{"formula": "vitreous GeO2", "case": "reaction Ge-O + HBr → Ge-Br + H-O of one molecule with one Ge-O bond, for one 1.75 Å Ge–O bond chosen for its low-energy transition state, attacked Ge coordinated by 4 O, leaving O by 2 Ge, Ge–O–Ge angle 127°", "xc": "r2SCAN+rVV10", "remark": "this method missed its lab check on reaction energies; a learned potential made the glass", "energy of the product minus that of the free molecule plus the empty glass [eV]": -0.90}
{"formula": "HfO2 (hafnium oxide)", "sg": "Pca21, orthorhombic", "case": "complex of a substitutional C impurity at the O site and a substitutional C impurity at the O site, charge +2, at a 4-fold site of O, C1 symmetry, atom: one of the defect's two C, with 1 C and 3 Hf as neighbours", "xc": "r2SCAN", "Einstein wavenumber ν̃_E in the stiffest direction with the remaining atoms held fixed [cm-1]": 1331, "ν̃_E (intermediate-stiffness axis, all other atoms fixed) [cm-1]": 565, "Einstein wavenumber along the softest principal axis (all other atoms fixed) [cm-1]": 331}
{"formula": "θ-Al2O3", "sg": "C2/m", "case": "interstitial H, net spin 0 μB at charge +1 and 1 μB at charge 0", "xc": "HSE06", "remark": "one charge is never the lowest (negative U)", "configuration coordinate displacement ΔQ for the +1/0 transition [amu^½ Å]": 1.96, "ΔR_max between charge states +1 and 0 [Å]": 0.58}
{"formula": "the aqueous cleavage of the Ge-Si bond of GeH3-SiH3 (a cluster model of SiGe) by NH2O⁻", "case": "3 further explicit waters, etchant at 1 mol/L, direct path with no adduct", "xc": "LC-ωPBE-D3(BJ)/SMD//B3LYP-D4", "remark": "this method missed its lab check; ωB97M-V's barriers for Ge and SiGe are far above those from measured etch rates", "effective activation Gibbs energy at 25 °C (maximum rise above the lowest preceding minimum, reactants included) [kJ/mol]": 129.7, "log10 of the per-bond transition state theory rate in s⁻¹ at 25 °C in 1 M etchant": -9.9}